Q: What does r2SCAN+rVV10 give for the (10-10) surface of TaCrN (P31m) (4.4 Å film)?
A: The electronic density of states near the Fermi level (within about 0.2 eV) is 0.451 states/eV per atom, the spin polarization near EF is 42.58 % and the highest spin magnetic moment among all atomic sites is 2.530 μB.

Task: estimate the vdW-DF2 result for Ti3GeC (Cmcm).
Answer: electronic density of states near the Fermi level (within about 0.2 eV) 0.657 states/eV per atom

Task: estimate the LDA result for a Zr3GeO(110) slab (Cmcm) (6.7-Å-thick slab).
Answer: electronic density of states near the Fermi level (within about 0.2 eV) 0.890 states/eV per atom

Q: What does LDA give for an In3Mg8(100) slab (C2/m) (14.4-Å-thick slab)?
A: The electronic density of states near the Fermi level (within about 0.2 eV) is 0.425 states/eV per atom.

Q: What does r2SCAN give for a Ni2CoMn(100) slab (I4/mmm) (6.9-Å-thick slab)?
A: The electronic density of states near the Fermi level (within about 0.2 eV) is 0.801 states/eV per atom, the spin polarization near EF is -50.73 % and the highest spin magnetic moment among all atomic sites is 3.959 μB.

Q: What does OFR2 give for Ag6La2Ca (P6/mmm)?
A: The electronic density of states near the Fermi level (within about 0.2 eV) is 0.746 states/eV per atom.

Task: estimate the HSE06 result for an In3CuPt2La3(10-10) slab (P-62m) (6.7-Å-thick slab) (remark: doubtful).
Answer: electronic density of states near the Fermi level (within about 0.2 eV) 0.475 states/eV per atom

Q: What does r2SCAN+D3(BJ)-ATM give for a SnAuSc(10-10) slab (P63mc) (7.8-Å-thick slab)?
A: The electronic density of states near the Fermi level (within about 0.2 eV) is 0.545 states/eV per atom.

Task: estimate the r2SCAN result for a NiFe5Hf6(001) slab (Immm) (6.6-Å-thick slab).
Answer: electronic density of states near the Fermi level (within about 0.2 eV) 0.767 states/eV per atom, spin polarization near EF -36.05 % and highest spin magnetic moment among all atomic sites 2.357 μB

Q: What does PBEsol give for a Cu4YP2(001) slab (P42/mnm) (3.7-Å-thick slab)?
A: The electronic density of states near the Fermi level (within about 0.2 eV) is 0.464 states/eV per atom.

Q: What does LDA (VWN) give for a 2D sheet of VSiTe (P4/nmm) (3 layers thick)?
A: The electronic density of states near the Fermi level (within about 0.2 eV) is 0.661 states/eV per atom.

Task: estimate the HSE06 result for an Al5Cu4Ni(101) slab (P4/mmm) (5.8-Å-thick slab) (remark: doubtful).
Answer: electronic density of states near the Fermi level (within about 0.2 eV) 0.318 states/eV per atom

Q: What does HSE06 give for a (10-10) thin film of In2Sc3Mg (approx. thickness: 9 Å, orientation: {211} (parent cubic basis), substitution: Pb for outermost In)?
A: The electronic density of states near the Fermi level (within about 0.2 eV) is 0.621 states/eV per atom.

Q: What does r2SCAN give for the (11-20) surface of YCuSi (P-6m2) (4.1 Å film)?
A: The electronic density of states near the Fermi level (within about 0.2 eV) is 0.432 states/eV per atom.

Task: estimate the PBEsol result for the (100) surface of YIrZn (Cmcm) (8.3 Å film).
Answer: electronic density of states near the Fermi level (within about 0.2 eV) 0.451 states/eV per atom

Task: estimate the SG4 result for a SnZnAu2Sr(100) slab (I-4m2) (11.0-Å-thick slab).
Answer: electronic density of states near the Fermi level (within about 0.2 eV) 0.465 states/eV per atom

Q: What does r2SCAN give for a Co6Hf2B(111) slab (Fm-3m) (4.3-Å-thick slab)?
A: The electronic density of states near the Fermi level (within about 0.2 eV) is 0.801 states/eV per atom, the spin polarization near EF is -61.47 % and the highest spin magnetic moment among all atomic sites is 1.189 μB.

Task: estimate the PBEsol result for a GaAuMg6(100) slab (I4/mmm) (4.9-Å-thick slab) (remark: doubtful).
Answer: electronic density of states near the Fermi level (within about 0.2 eV) 0.416 states/eV per atom

Task: estimate the vdW-DF-cx result for Cu4Ni2Ca (I4/mmm).
Answer: electronic density of states near the Fermi level (within about 0.2 eV) 0.579 states/eV per atom

Q: What does PBEsol give for an IrZrAs(11-20) slab (P-6m2) (6.5-Å-thick slab)?
A: The electronic density of states near the Fermi level (within about 0.2 eV) is 0.644 states/eV per atom.

Task: estimate the HSE06 result for a (0001) thin film of Co (cobalt metal) (thickness ≈ 15 Å, Ni substituted for the outermost Co).
Answer: electronic density of states near the Fermi level (within about 0.2 eV) 0.215 states/eV per atom, spin polarization near EF -10.17 % and highest spin magnetic moment among all atomic sites 2.122 μB

Task: estimate the r2SCAN result for a Co4Ir(101) slab (I4/m) (8.9-Å-thick slab).
Answer: electronic density of states near the Fermi level (within about 0.2 eV) 0.797 states/eV per atom, spin polarization near EF -67.87 % and highest spin magnetic moment among all atomic sites 2.161 μB

Q: What does HSEsol give for an Al3Ti2(110) slab (P4/m) (13.3-Å-thick slab)?
A: The electronic density of states near the Fermi level (within about 0.2 eV) is 0.557 states/eV per atom.

Q: What does TASK give for HfPo (P63/mmc)?
A: The electronic density of states near the Fermi level (within about 0.2 eV) is 0.297 states/eV per atom.

Task: estimate the rVV10 result for ZnCoZr (P-62m).
Answer: electronic density of states near the Fermi level (within about 0.2 eV) 0.910 states/eV per atom

Q: What does PBEsol give for a MoV2Nb(110) slab (P4/mmm) (4.3-Å-thick slab)?
A: The electronic density of states near the Fermi level (within about 0.2 eV) is 1.582 states/eV per atom.

Q: What does LDA give for a CuZrSiP(100) slab (P4/nmm) (7.1-Å-thick slab)?
A: The electronic density of states near the Fermi level (within about 0.2 eV) is 0.468 states/eV per atom.

Task: estimate the BEEF-vdW result for a Ga2PtCa(001) slab (Cmcm) (6.9-Å-thick slab).
Answer: electronic density of states near the Fermi level (within about 0.2 eV) 0.457 states/eV per atom

Q: What does HSE06 give for a Zr6C2N(100) slab (P42/mnm) (10.8-Å-thick slab)?
A: The electronic density of states near the Fermi level (within about 0.2 eV) is 0.445 states/eV per atom.

Q: What does LDA give for a PdBaSiGe2(100) slab (I4mm) (9.0-Å-thick slab)?
A: The electronic density of states near the Fermi level (within about 0.2 eV) is 0.439 states/eV per atom.

Task: estimate the BLYP result for a CrW(001) slab (P4/nmm) (12.0-Å-thick slab).
Answer: electronic density of states near the Fermi level (within about 0.2 eV) 1.020 states/eV per atom

Task: estimate the AM05 result for a MgBa5(110) slab (P4/mmm) (12.3-Å-thick slab).
Answer: electronic density of states near the Fermi level (within about 0.2 eV) 1.142 states/eV per atom